A statistically disordered mixed crystal of (Lu0.25Bi0.75)2Ru2O7 (space group Fd-3m) was studied in r2SCAN, where its mixing energy equals -0.8 meV atom⁻¹, its mixing enthalpy interaction parameter equals -0.023 eV per shared site, its net spin magnetization equals 0.00 μ_B/atom, its density equals 8.70 g/cm3 and its volume expansion relative to Vegard's rule equals 1.0 %. A statistically disordered mixed crystal of Ti0.25Fe0.75B (space group Pnma) was studied in r2SCAN, where its mixing energy equals 34.0 meV atom⁻¹, its mixing enthalpy interaction parameter equals 0.363 eV per shared site, its density equals 6.14 g/cm3 and its volume expansion relative to Vegard's rule equals 0.4 %. A statistically disordered mixed crystal of Ti0.75V2.25B4 (space group Immm) was studied in r2SCAN, where its mixing energy equals -4.7 meV atom⁻¹, its mixing enthalpy interaction parameter equals -0.059 eV per shared site, its density equals 5.28 g/cm3 and its volume expansion relative to Vegard's rule equals -0.3 %. Within r2SCAN, a statistically disordered mixed crystal of Sc0.5Ta0.5CoGe (space group Pnma) is found to have a mixing energy of 23.4 meV atom⁻¹, a mixing enthalpy interaction parameter of 0.281 eV per shared site, a density of 9.29 g/cm3 and a volume expansion relative to Vegard's rule of -0.1 %. Within r2SCAN, a statistically disordered mixed crystal of Zr0.938Nb0.062O2 (space group P21/c) is found to have a mixing energy of 5.5 meV atom⁻¹, a mixing enthalpy interaction parameter of 0.282 eV per shared site, a net spin magnetization of 0.02 μ_B/atom, a density of 5.80 g/cm3 and a volume expansion relative to Vegard's rule of 0.2 %. Within r2SCAN, a statistically disordered mixed crystal of Zr2InN0.75C0.25 (space group P63/mmc) is found to have a mixing energy of -10.6 meV atom⁻¹, a mixing enthalpy interaction parameter of -0.226 eV per shared site, a density of 7.29 g/cm3 and a volume expansion relative to Vegard's rule of -0.1 %. Within r2SCAN+rVV10, a statistically disordered mixed crystal of CaSrN (space group R-3m) is found to have a mixing energy of 9.5 meV atom⁻¹, a mixing enthalpy interaction parameter of 0.057 eV per shared site, a density of 2.96 g/cm3 and a volume expansion relative to Vegard's rule of 0.5 %. A statistically disordered mixed crystal of (La0.25Dy0.75)2O3 (space group Ia-3) was studied in r2SCAN, where its mixing energy equals 20.0 meV atom⁻¹, its mixing enthalpy interaction parameter equals 0.267 eV per shared site, its density equals 7.64 g/cm3 and its volume expansion relative to Vegard's rule equals -0.1 %. A statistically disordered mixed crystal of HfZrN (Hf fraction 0.733) (space group Fm-3m) was studied in r2SCAN, where its mixing energy equals -4.6 meV atom⁻¹, its mixing enthalpy interaction parameter equals -0.047 eV per shared site, its density equals 11.99 g/cm3 and its volume expansion relative to Vegard's rule equals 0.1 %. A random alloy of Bi1.875La0.125S3 (space group Pnma) was studied in r2SCAN+rVV10, where its mixing energy equals 3.2 meV atom⁻¹, its mixing enthalpy interaction parameter equals 0.136 eV per shared site, its density equals 6.69 g/cm3 and its volume expansion relative to Vegard's rule equals 0.0 %. Within r2SCAN, a random alloy of Mo0.5Co1.5B (space group I4/mcm) is found to have a mixing energy of 97.9 meV atom⁻¹, a mixing enthalpy interaction parameter of 0.783 eV per shared site, a net spin magnetization of 0.65 μ_B/atom, a density of 8.49 g/cm3 and a volume expansion relative to Vegard's rule of 2.0 %. A random alloy of YV0.5Co0.5O3 (space group Pnma) was studied in r2SCAN+U, where its mixing energy equals -44.7 meV atom⁻¹, its mixing enthalpy interaction parameter equals -0.893 eV per shared site, its net spin magnetization equals 0.30 μ_B/atom, its density equals 5.81 g/cm3 and its volume expansion relative to Vegard's rule equals 2.0 %. A statistically disordered mixed crystal of Mo(Se0.9715O0.0285)2 (space group R3m) was studied in r2SCAN+rVV10, where its mixing energy equals 10.5 meV atom⁻¹, its mixing enthalpy interaction parameter equals 0.568 eV per shared site, its density equals 6.76 g/cm3 and its volume expansion relative to Vegard's rule equals 0.8 %. A statistically disordered mixed crystal of Cu0.625Ag0.375GaS2 (space group I-42d) was studied in r2SCAN, where its mixing energy equals 13.1 meV atom⁻¹, its mixing enthalpy interaction parameter equals 0.223 eV per shared site, its density equals 4.52 g/cm3 and its volume expansion relative to Vegard's rule equals -0.1 %. Within r2SCAN, a statistically disordered mixed crystal of Sc0.5Bi0.5VO4 (space group I41/amd) is found to have a mixing energy of 22.1 meV atom⁻¹, a mixing enthalpy interaction parameter of 0.530 eV per shared site, a density of 5.14 g/cm3 and a volume expansion relative to Vegard's rule of 0.3 %. A statistically disordered mixed crystal of (Bi0.875Cr0.125)2Te3 (space group R-3m) was studied in r2SCAN+rVV10, where its mixing energy equals 9.5 meV atom⁻¹, its mixing enthalpy interaction parameter equals 0.217 eV per shared site, its net spin magnetization equals 0.15 μ_B/atom, its density equals 7.43 g/cm3 and its volume expansion relative to Vegard's rule equals 0.9 %.